According to r2SCAN, Pt on CdTe(110) has an interface energy of 0.492 J/m².

According to HSE06 + SOC, In0.1875Al0.0625Ga0.75As/AlxGa1−xAs (x = 0.0625), coherently strained to (001)-oriented GaAs has an electron barrier from the first layer into the second of 0.170 eV, a hole barrier from the first layer into the second of 0.0819 eV, a theoretical first layer's gap of 1.12 eV and a theoretical second layer's gap of 1.37 eV.

According to r2SCAN+rVV10, Ag(111) on a MgNb2O6(100) substrate (remark: this method failed a lab check: work of separation) has a work of separation of 0.822 J/m².

According to r2SCAN+rVV10, K2PdCl4(201) on a RbH(110) substrate, fit 2 has a work of separation of 0.307 J/m², a shortest distance across of 2.61 Å and an interface dipole of 0.553 eV.

According to r2SCAN+rVV10, Zr(0001) on a HfIr3(111) substrate has a work of separation of 5.40 J/m², a shortest distance across of 2.68 Å and a contact potential of -0.521 eV.

At the r2SCAN+rVV10 level, HfRu(100) on a Sr3SiO(010) substrate shows a shortest distance across of 2.05 Å and an interface dipole of 1.38 eV.

According to r2SCAN+rVV10 with HSE06 band edges, a RbLuO2(10-14)/YOF(0001) junction, fit 2 has a valence offset (film less substrate) of 1.17 eV and a conduction offset (film less substrate) of -0.322 eV.

According to r2SCAN+rVV10, LiNi4Zn8 (No. 139) has a work of adhesion to Mg(0001) by r2SCAN+rVV10 of 2.22 J/m².

At the r2SCAN+rVV10 level, Sb2Te3(0001) on a TbAsO4(100) substrate shows a work of separation of 0.325 J/m², a shortest distance across of 3.11 Å and an interface dipole of -0.0894 eV.

At the r2SCAN+rVV10 level, Cu(110) on a Ge2ON2(110) substrate shows a shortest distance across of 1.89 Å and an interface dipole of -1.01 eV.

At the r2SCAN level, TiCuSiAs (P4/nmm) shows an energy of formation of -0.51 eV/atom.

According to r2SCAN with hybrid band edges, an a-SiO2 gate dielectric on GaN (remark: a learned potential made the glass) has a hole barrier of 2.93 eV. Experimentally, the interface of GaN with SiO2 has a valence band offset of 2 eV (GaN's edge is the higher, MBE film, in situ XPS/UPS).

At the r2SCAN+rVV10 level, I4/m Nb5Te4(100) on I4/mmm La2O2Te(103) (remark: this method failed a lab check: work of separation) shows a work of separation of 0.248 J/m².

According to r2SCAN+rVV10, F-43m InSb(110) on Fd-3m Si(111), fit 4 has a shortest distance across of 2.59 Å.

At the r2SCAN level, Pt2Si on Si(110) shows an interface energy of 0.602 J/m².

At the r2SCAN level, MgZr4O9(601) surface (No. 12) (remark: may be polar) shows a surface energy of 1.38 J/m2.